{"formula": "Si₂N₂O", "case": "lattice Si atom given an initial recoil energy, sinoite structure, c < b < a, PKA bonded to 3 N and 1 O, 200-atom cell, 0 K, recoil along [0.15 0.22 -1], 48° from the nearest bond direction, impact parameter 0.8 Å to the N atom 3.1 Å ahead, single trajectory at E_PKA = 61.6 eV", "xc": "r2SCAN molecular dynamics", "time of the highest potential energy [fs]": 71.3, "distance of the struck atom from its site (at the highest potential energy) [Å]": 2.36, "closest N-N approach in the cell [Å]": 1.07, "closest N-O approach in the cell [Å]": 1.52, "closest N-Si approach in the cell [Å]": 1.17, "closest O-O approach in the cell [Å]": 2.31}
{"formula": "InGaAs2", "case": "recoiling Ga atom, CuAu-ordered zinc blende structure, bonded to 4 As, 144-atom cell at 0 K, kicked about 3° off [001], 55° from pointing at a bonded neighbour, on a line that passes 1.9 Å from the As atom 4.6 Å ahead, one trajectory after a recoil of 14.3 eV", "xc": "r2SCAN molecular dynamics", "time of the highest potential energy [fs]": 205.8, "distance of the struck atom from its site (at the highest potential energy) [Å]": 4.44, "closest As-As approach in the cell [Å]": 3.03, "closest As-Ga approach in the cell [Å]": 2.09, "closest As-In approach in the cell [Å]": 2.48, "closest Ga-Ga approach in the cell [Å]": 2.02}
{"formula": "MoS₂", "case": "lattice S atom given an initial recoil energy, 2H, 3-fold Mo-coordinated PKA, 150 atoms, T = 0 K, r2SCAN+rVV10 lattice constants, PKA direction [-1 0.24 0.76 0.03] at 38° to a bond, impact parameter 0.9 Å on the S atom 3.0 Å ahead, one run, E_PKA = 18.8 eV", "xc": "r2SCAN molecular dynamics", "time of the highest potential energy [fs]": 67.2, "distance of the struck atom from its site (at the highest potential energy) [Å]": 3.62, "closest Mo-Mo approach in the cell [Å]": 2.72, "closest Mo-S approach in the cell [Å]": 1.78, "closest S-S approach in the cell [Å]": 1.64}